Calculated properties

According to PBEsol, Cs2RbInI4 in P2/m has a theoretical lowest direct bandgap of 2.887 eV.
At the SCAN+rVV10 level, HfIrCuSn in I-4m2 shows a theoretical lowest direct bandgap of 0.887 eV.
According to r2SCAN, BaSr3Mg2P4 in Cm (remark: without LO-TO splitting) has a highest Γ-point phonon frequency of 317 cm^-1.
According to HSE06+D3(BJ), InAlGa2TeSe3 in Cm ((100) in-plane biaxial strain of +1.6%) has a lowest optical phonon frequency at Γ (imaginary shown as negative) of 48.74 cm^-1.
According to HSE06, Nb2CN in Amm2 has a theoretical E_gap of 0.00 eV.
According to PET-OMAD-S (machine-learned potential), niobium monophosphide (NbP) in Pnma (constrained to the WP lattice) has a lowest optical phonon frequency at Γ (imaginary shown as negative) of 166.9 cm^-1.
At the GAM level, Al5AsSb4 in R3m (remark: without LO-TO splitting) shows a highest Γ-point phonon frequency of 342 cm^-1.
At the rev-vdW-DF2 level, Rb2PdF5 in P4/mmm shows a DOS near EF (about ±0.2 eV) of 0.069 states/eV per atom.
According to PET-OMat-S (machine-learned potential), CsNa2Bi in Fm-3m has a K0 of 15 GPa.
According to LDA+U, aluminium orthovanadate (AlVO4) in F-43m (at a pressure of 3 GPa) has a theoretical lowest direct bandgap of 3.796 eV.
At the LDA level, La2SH4 in R-3m shows a K0 of 83 GPa.
At the HISS+SOC level, chalcopyrite CuBSe2 in I-42d shows a mean atomic volume of 16.8 Å^3/atom.
According to r²SCAN+D4, InGaS2 in R3m ((0001) in-plane biaxial strain of -2%) has a strain energy Es of 7.850 meV/atom and a direction-averaged in-plane stress σip (positive for tension) of -2.667 GPa.
According to LDA, NaZnCl3 in R-3 (remark: doubtful) has a hole effective mass (harmonic mean over directions) of 1.542 mₑ.
At the r2SCAN level, LiCdN in R3m shows a unit-cell edge length a of 2.974 Å, a lattice constant c of 34.03 Å, a ρ of 5.098 g/cm^3 and an average nearest-neighbour interatomic distance of 2.078 Å.
At the PBEsol level, ScBiSe in I4/mmm shows a K0 of 68 GPa.
At the rVV10 level, Pt2S3Te in P3m1 ((0001)-plane biaxial strain: +3%, cell clamped out of plane) shows a lowest optical phonon frequency at Γ (imaginary shown as negative) of 28.95 cm^-1.
According to r2SCAN, BeAgVO4 in I-4 (remark: doubtful) has a hole effective mass (harmonic mean over directions) of 2.578 mₑ.
According to HSE06, BaSn2Te3 in P-3m1 (remark: doubtful: it includes the strain energy of another functional's geometry) has a formation energy from the elements of -0.81 eV/atom.
According to r2SCAN, KGaGeSe3S in P1 has a conduction-band effective mass of 0.44 mₑ.
According to N12, PdPtAgZn in I4/mmm has a formation energy from the elements of -0.35 eV/atom.
At the PBEsol on HSE06 bands with spin–orbit coupling level, Ga2Al2N3P in Cmm2 (+1.5% biaxial strain in the (001) plane) shows a μn (directional avg., T = 300 K) of 823.9 cm² V⁻¹ s⁻¹, a mean mobility of electrons parallel to the strained plane at room temperature of 847.4 cm² V⁻¹ s⁻¹, a 300 K electron mobility, perpendicular to the plane of strain of 776.8 cm² V⁻¹ s⁻¹, a Tr(μh)/3 at room temperature of 104.3 cm² V⁻¹ s⁻¹, a mean μp within the strained plane at room temperature of 99.85 cm² V⁻¹ s⁻¹ and a hole mobility μh normal to the plane of strain at room temperature of 113.3 cm² V⁻¹ s⁻¹.
At the LDA level, AuB in P-3m1 (remark: doubtful: it includes the strain energy of another functional's geometry) shows a formation energy from the elements of 0.50 eV/atom.
At the r2SCAN level, Ca2BaTe3 in P-3m1 (on the lattice of Ca2PbTe3) shows an average nearest-neighbour interatomic distance of 3.187 Å and an average Ba-site bond length (6 nearest neighbors) of 3.384 Å.